| Compound | Symmetry | Case | Theory | Result |
|---|---|---|---|---|
| Cu2BiO4 | No. 15 | - | PBEsol+DMFT | largest lasting moment of a d shell in the paramagnet 0.323 μB; largest instantaneous moment of a d shell 0.866 μB |
| Sc3RhGaAl2Sn2 | Amm2 | - | PBEsol+DMFT | largest lasting moment of a d shell in the paramagnet 0.000 μB; largest instantaneous moment of a d shell 1.162 μB; mass enhancement of the quasiparticles 1.009 |
| AlB2-type NbB2 | P6/mmm | In substituting for Nb, 1 in 8 | PBEsol+DMFT | largest lasting moment of a d shell in the paramagnet 0.126 μB; largest instantaneous moment of a d shell 1.692 μB |
| ZrCoC(10-10) surface | No. 189 | 10.3 Å thick | PBEsol+DMFT | largest lasting moment of a d shell in the paramagnet 0.560 μB; largest instantaneous moment of a d shell 1.548 μB; mass enhancement of the quasiparticles 1.611 |